Computed values

compound	theory	Hirshfeld charge on the Mo in the product [e]
the gas-phase oxidative addition Mo(CH2CHCHCH2)2 + NH3 → MoH(CH2CHCHCH2)2(NH2)	ωB97X-D3(BJ)	0.54
gas-phase addition Mo((CH3)3CN)2Cl2 + N2H4 → Mo((CH3)3CNH)((CH3)3CN)(NH2NH)Cl2	ωB97X-D3(BJ)	0.71